DFT results

Within PBEsol on rescaled r2SCAN geometries, a freestanding 1.09-nm-thick (112)-oriented thin film of NbP (I41md) (10-atomic-layer slab with inequivalent surfaces, ordered O overlayer adsorbed on the Nb-terminated top at a coverage of 3.4 atoms nm⁻², current in the [11-1] direction at 300 K) (remark: not checked against measurements; for the clean film: functionals differ widely on its moments) is found to have a fraction of the adsorbate-free film's ballistic conductance along the same lattice direction of 0.959.